With r2SCAN, we obtain for interstitial Si in Ni2Si [Pnma] (Si-Si dumbbell on Si's site, oriented about ⟨201⟩) a relaxation volume in a 144-site supercell of 19.0 Å3.
With r2SCAN, we obtain for SiC [F-43m] (in shear on (111) along [-1-12], other stresses relaxed) a shear force per unit deformed area at 21% shear strain of 42.2 GPa, a shear force per unit deformed area at 24.5% shear strain of 48.5 GPa, a shear force per unit deformed area at 28% shear strain of 52.9 GPa, a shear force per unit deformed area at 30.4% shear strain of 54.5 GPa, a shear force per unit deformed area at 31.5% shear strain of 54.3 GPa and a shear force per unit deformed area at 32.4% shear strain of 53.4 GPa.
With r2SCAN, we obtain for an O atom (bonded to 3 Ga at 1.84 to 2.04 Å) in amorphous Ga2O3 (defect-free, quenched sample 1) (remark: such values missed their lab check; a learned potential made the glass) a ¹⁷O C_Q of 6.30 MHz and an electric field gradient asymmetry parameter of 0.05.
With PBE0-D3(BJ)//ωB97X-D3(BJ), we obtain for gaseous GaF3 (name: gallium trifluoride) (remark: not checked against measurements) an IE_ad of 13.65 eV, a vertical electron affinity of 0.77 eV, an AEA of 1.88 eV and a negative-ion vertical detachment energy of 3.23 eV.
With r2SCAN, we obtain for O-for-N substitution in a monoclinic ZrO2(010) stack with TiN(001) electrodes on both sides (4.2 Å deep in the electrode from interface 1, site with 6 Ti nearest neighbours, areal density 9.2×10¹³ cm⁻²) (remark: one site in one model) a nearest-neighbour distance of the O atom (O–Ti) of 2.16 Å and a qB(O), the net Bader charge of -1.46 e.
With r2SCAN+rVV10, we obtain for amorphous InGaZnO4 with 0.9 HF nm⁻² adsorbed on the clean surface (A = 1.16 nm² per surface cell) (remark: from a provisional projection; one patch of a glass that a learned potential made) a mean H-O ICOHP for added H bonded to 1 O of -9.22 eV and an avg. H-O bond order from ICOBI, added H on 1 O of 0.77.
With HSE06 (partly with r2SCAN force constants) + T-matrix and Boltzmann transport, we obtain for oxygen-site sulfur in wurtzite beryllium oxide [P6_3mc] (charge state 0, defect concentration 1×10²⁰ cm⁻³, T = 300 K, within the RTA) (remark: the same calculation in r2SCAN missed its lab check) a frequency below which phonons contribute 50% of κL of 8.6 THz and a mean free path below which phonons carry 50% of the heat of 63 nm.
With r2SCAN, we obtain for Cl substituting for Si at the (211) twin boundary in C11b MoSi2 (substituting on the most compressed Si site, one solute atom per 0.85 nm²) (remark: not checked against measurements) a solute binding energy relative to a substitutional site in bulk MoSi2, negative if bound of -0.73 eV.
Calculations on a regular Hf-O bond near the interface of amorphous HfO2 on monolayer MoS2 (2.1 Å into the amorphous HfO2 from interface 1, total charge 0, reaction: Hf-O + H2 → Hf-H + H-O) with r2SCAN+rVV10 + transition-state theory with a kT/h prefactor (remark: one path at one site in one model; not checked against measurements) yield a log10 of the forward rate constant (s⁻¹) from the ZPE-corrected barrier at 125 °C of 6.0 and a log10 of the forward rate constant (s⁻¹) from the ZPE-corrected barrier at 400 °C of 9.1.
With r2SCAN-D4/SMD//B3LYP-D4, we obtain for HF2⁻-mediated Ge–O cleavage of Ge(OH)3-OSi(OH)3, a cluster model of oxidized SiGe, in aqueous solution (3 additional explicit H₂O, etchant at 1 mol L⁻¹, associative reaction path) (remark: this method missed its lab check) a Gibbs energy change ΔG for forming the prereaction complex from the separated reactants at 25 °C of -16.5 kJ/mol, a Gibbs energy of activation Δ‡G for TS1 measured from the isolated reactants (formation of the Ge-F bond, 25 °C) of 4.1 kJ/mol, a Gibbs free energy of the intermediate (adduct) relative to the separated reactants at 25 °C of -14.3 kJ/mol, a Gibbs free energy of TS2 (Ge–O bond cleavage with H transfer) relative to the separated reactants at 25 °C of 3.3 kJ/mol and a Gibbs free energy of the product complex relative to the separated reactants at 25 °C of -32.3 kJ/mol.
With r2SCAN+rVV10, we obtain for Y- and Nb-codoped o-HfO2 (Pca2₁), Y at 6.25% and Nb at 6.25% of the cation sublattice (stress-free, single Hf28Y2Nb2O64 special quasirandom structure, lowest-barrier path found without constraints for polarization reversal in 32 formula units) (remark: not checked against measurements) an energy barrier for polarization reversal of 57.0 meV per formula unit.
With r2SCAN+rVV10, we obtain for the 180° wall between polar domains on the (11-20) plane of wurtzite AgI (armchair inversion domain boundary, -3% biaxial strain perpendicular to the c axis) (remark: not checked against measurements) a polarization change across the domain wall of 50.5 μC cm⁻².
With LDA, we obtain for La-substituted anatase TiO2 with 2 La on the Ti sublattice and 1 vacancy on the O sublattice per 16 f.u. (lowest arrangement found, stress-free, space group Pm, the ideal anatase cell's axes a ≤ b, single domain at 0 K and fixed strain) (remark: the same calculation in r2SCAN+rVV10 missed its lab check; the anatase cell is partly reconstructed; functionals give different space groups; the cell is polar, so this may be a frozen ferroelectric's response) a smallest principal static dielectric constant εs,min of 23.9, a middle eigenvalue of ε_static of 37.1 and a static dielectric constant εs (largest principal component) of 88.3.
Calculations on AlEt3 adsorbed on amorphous SiO2 with 4.1 OH per nm² (coverage 0.69 per nm², intact) with ωB97M-V//r2SCAN+rVV10 (remark: the same calculation in r2SCAN+rVV10 missed its lab check; one small patch, and a learned potential made the glass; counts from the monomer, though the vapour can be largely dimers; the surface is metastable, as it has a lower form; at best metastable, as a reacted form is lower in r2SCAN+rVV10) yield an adsorption energy, defined as E(adsorbate/surface) − E(surface) − E(free adsorbate) of -1.28 eV.
Calculations on a Ge dangling bond (backed by two O and one Ge) near the interface of GeO2 on Ge(001) (model 2) (1.1 Å into the amorphous GeO2 from interface 1, total charge 0, reaction: Ge• + HF → Ge-F + H) with RPBE (remark: one path at one site in one model; a route with other bond changes is lower; an end point may not be fully relaxed; more than one step, with one saddle converged; not checked against measurements) yield an ETS relative to neutral DB + HF(g) of 2.07 eV.
With r2SCAN+rVV10, we obtain for an Al atom (bonded to 3 Cl, and to O of the surface) of intact adsorbed AlCl3 on a-Al2O3 functionalized with OH at 7.2 groups/nm² (at a coverage of 0.90/nm²) (remark: one small patch, and a learned potential made the glass; the surface is metastable, as it has a lower form; a bond of the surface opens) a shortest Al–Cl bond of 2.11 Å, a maximum Al–Cl bond length of 2.14 Å, an interatomic distance of the Al-O bond (adsorbate to substrate) of 1.80 Å and a perpendicular height above the outermost heavy atom of the adsorbate-free substrate of 0.8 Å.
Calculations on a surface Ni atom (bonded to 6 Al and 4 Ni, and to I of the adsorbate; 0.1 Å below the adsorbate-free surface's top heavy atom; one of 2 alike) beside reacted HI (split into I (on Al and Ni) and H (on Ni)) on bare NiAl(110) (coverage 1.08 per nm²) with r2SCAN ΔSCF on r2SCAN+rVV10 geometries (remark: its lab check passed, but had no case like this; other products may be lower) yield a Ni 2p3/2 binding energy (referenced to the Fermi level, calibrated to one measured line) of 852.61 eV, a ΔBE(Ni 2p3/2) vs. the substrate peak of -0.26 eV, an initial-state Ni 2p3/2 chemical shift referenced to the substrate signal of -0.26 eV and a Ni 2p3/2 final-state shift vs. the substrate line of 0.00 eV.
Calculations on one Pb atom on free-standing monolayer 1H-WS2 with a vacancy of one W and all its six S neighbours with r2SCAN+rVV10 (remark: not checked against measurements; the empty opening is metastable; the atom falls into the opening, which then holds it; leaving the opening costs more) yield a ΔE‡ for passage through the sheet, relative to the landing site of 0.00 eV.
With r2SCAN+rVV10, we obtain for a C atom (in C9H17HfN2; bonded to H, 2 C and Hf; one of 5 alike) of the adsorbed product of the step HfCp(NMe2)3 → Hf(C5H5)(NMe2)2* + NMe2* on clean Si(100)-p(2×2) with buckled dimers (at a coverage of 0.85/nm²) (remark: the product may have lower forms) a d(C–H) of 1.08 Å, a length of the shortest carbon–carbon bond of 1.41 Å, a largest bond length d(C–C) of 1.42 Å, a d(C–Hf) of 2.56 Å and a perpendicular height above the outermost heavy atom of the adsorbate-free substrate of 1.6 Å.
Calculations on Zn(C2H5)2 adsorbed on Ir(111) precovered with 15.5 Zn per nm² (1.03 nm² cell) with optB88-vdW//rev-vdW-DF2 (remark: the same calculation in rev-vdW-DF2 missed its lab check on clean surfaces; an adsorbed state may be short-lived; it may split as it lands) yield a ΔE_ads relative to the clean surface (positive = weaker adsorption) of 1.24 eV.
With r2SCAN, we obtain for Ti substitution for Si at the (011) TB of C54 TiSi2 (one antisite atom per 1.13 nm², with a the shortest axis and c the longest) (remark: not checked against measurements; the fracture surfaces are metastable) an E_seg(free surface) − E_seg(interface) per antisite atom in the Rice-Wang model, with E_seg negative if bound and the most stable site on either fracture surface of -0.90 eV, a change in W_sep per unit area, antisite at its most stable site on whichever fracture surface it prefers of -0.13 J/m² and a surface segregation energy of an antisite defect in bulk TiSi2, most stable site on either fracture surface, negative if bound of -0.98 eV.
Calculations on Al(N(CH3)2)3Br* → Al(N(CH3)2)3* + Br* on the Al-terminated γ-TiAl(110) surface with r2SCAN+rVV10//rev-vdW-DF2 (remark: this method puts whole depositions too far uphill; the slab's lower magnetic state isn't used) yield a reaction energy E_rxn, non-interacting separate adsorbates of 0.02 eV.
With transition-state theory on rev-vdW-DF2//r2SCAN+rVV10, we obtain for the reaction [C5H7O2]* + Ru(tmm)(CO)3 → [C5H7O2]Ru(tmm)(CO)2* + CO (Ru(tmm)(CO)3 = tricarbonyl(trimethylenemethane)ruthenium) at a full inhibitor layer of acetylacetone (enol) (bound by Hacac + OH* → C5H7O2* + H2O; 3.3 per nm²) on amorphous HfO2 with 6.7 OH per 100 Å² of surface (supercell area 1.19 nm², p_gas = 10 Pa) (remark: not checked against measurements; one patch of a glass that a learned potential made; with estimated vibrations) a log10 of the net rate per site in s⁻¹ at 150 °C, for this reaction in the absence of competing ones of -23.4, a log10 of the net rate per site in s⁻¹ at 250 °C, for this reaction in the absence of competing ones of -19.1 and a log10 of the net rate per site in s⁻¹ at 350 °C, for this reaction in the absence of competing ones of -16.0.
Calculations on the gas-phase reaction [Sb(OtBu)3]2 → 2 Sb(OtBu)3 with PBE0-D3(BJ) (remark: not checked against measurements; the dimer is a loose pair) yield an enthalpy of dissociation at 298 K of 39.2 kJ/mol and a ΔS_rxn at 298 K and 1 bar of 212 J/(mol K).
Calculations on a free-standing 1.84 nm thick (100) film of Al3Sc [Pm-3m] (9 atomic layers, both faces Al-terminated, 300 K, current along [011]) with r2SCAN (remark: not checked against measurements) yield a width-normalized ballistic conductance at ΔEF = -0.2 eV of 13.5 G₀/nm, a width-normalized ballistic conductance at ΔEF = -0.1 eV of 12.6 G₀/nm, a width-normalized ballistic conductance at ΔEF = +0.1 eV of 11.1 G₀/nm and a width-normalized ballistic conductance at ΔEF = +0.2 eV of 11.1 G₀/nm.
With TASK, we obtain for stage-1 LiC6 (remark: not checked against measurements) a G/A (ballistic) across (0001) of 0.278 ×10¹⁵ S/m², a G/A (ballistic) across (10-10) of 0.733 ×10¹⁵ S/m², a G/A (ballistic) across (11-20) of 0.717 ×10¹⁵ S/m², a G/A (ballistic) across (10-11) of 0.547 ×10¹⁵ S/m² and a direction-averaged specific Sharvin conductance of 0.600 ×10¹⁵ S/m².
With PBEsol, we obtain for Mg-doped wurtzite ZnO with Mg on 25% of cation sites, filling adjacent (0001) planes one after another (no external stress, supercell composition Zn36Mg12O48) (remark: not checked against measurements) an ε⊥^S (static, E ⊥ c) of 8.69 and a c-axis static dielectric constant, strain-clamped of 9.17.
With rev-vdW-DF2, we obtain for the CCHCHC adsorbate on the Al/Ir-terminated IrAl(110) facet (remark: this method missed its lab check) a formation energy (reference species: CH4(g), H2(g)) of 5.12 eV.
Calculations on an O atom (bonded to 1 Al at 1.74 Å and 2 In at 2.00 to 2.14 Å; 2.2 Å into the amorphous In3GaZn2O8 from the interface) in a stack of a-Al2O3 on a-In3GaZn2O8 with PBEsol ΔSCF on HSE06 geometries (remark: atoms' shifts narrowly missed their lab check; one small model of the interface) yield an O 1s core-level shift with respect to the mean binding energy in the a-In3GaZn2O8 interior of -0.30 eV, an O 1s binding-energy shift in the initial-state approximation, referenced to the mean line inside the amorphous In3GaZn2O8 layer of -0.88 eV and an O 1s final-state shift vs. the mean BE inside the a-In3GaZn2O8 layer of 0.58 eV.
With B2GP-PLYP-D3(BJ)//ωB97X-D3(BJ), we obtain for the gas-phase dissociation SnCpCl3 → SnCl3 + Cp (remark: not checked against measurements) a bond dissociation energy (BDE) at 0 K of 2.33 eV.
Calculations on the gas-phase reaction Hacac → CH3CCC(CH3)O + H2O (Hacac: acetylacetone (enol)) with RPBE//PBE0-D3(BJ) (remark: not checked against measurements) yield a ΔHr(T = 298 K) of 159.0 kJ/mol.
Calculations on a free-standing 0.75 nm diameter [100] nanowire of Cu [Fm-3m] (14 atoms per repeat) with r2SCAN (remark: this method missed its lab check on elements' work functions) yield a Φ of 4.08 eV.